Calculated properties

1. K$_2$Cu$_2$HfTe$_4$ (C222): r2SCAN+rVV10 energy of formation -0.8 eV per atom
2. Li$_2$VSbO$_6$ (R3): r2SCAN+rVV10 energy of formation -2.2 eV per atom
3. Ca$_2$Pd$_2$Al (Immm): r²SCAN energy of formation -0.8 eV per atom
4. nepheline (NaAlSiO$_4$) (P6$_3$), NSP calculation: r2SCAN+rVV10 energy of formation -3.0 eV per atom [experiment: NaAlSiO4 (nepheline, P63): formation enthalpy -2094.7 kJ/mol, or -3.1014 eV/atom (298 K)]
5. KBeB$_3$N$_4$ (Pmma): r²SCAN energy of formation -1.2 eV per atom
6. CsOH (P3m1): r²SCAN energy of formation -1.3 eV per atom [experiment: CsOH (II): formation enthalpy -407 kJ/mol]
7. Nb$_2$OsH$_2$ (I4/mmm): r²SCAN energy of formation -0.2 eV per atom
8. AgGaGeTe$_4$ (I-4): r2SCAN+rVV10 energy of formation -0.2 eV per atom
9. Cs$_3$GeI$_3$Br$_2$ (Amm2): r2SCAN+rVV10 energy of formation -1.4 eV per atom
10. PaP$_3$ (C2/m): r²SCAN energy of formation -0.7 eV per atom
11. KNdBi$_6$ (Fm-3m): r2SCAN+rVV10 energy of formation -0.4 eV per atom
12. NaYBr4 (P2/c): r²SCAN energy of formation -2.0 eV per atom
13. Cs3PtH3 (P4/mmm): r2SCAN+rVV10 energy of formation -0.4 eV per atom
14. Ti$_2$NbCu (Fm-3m): r²SCAN energy of formation 0.0 eV per atom
15. AuSnAs (Cc): optB86b-vdW energy of formation -0.1 eV per atom
16. phenacite (Be$_2$SiO$_4$): r2SCAN+rVV10 energy of formation -3.1 eV per atom [experiment: formation enthalpy -3.1823 eV/atom (298.15 K)]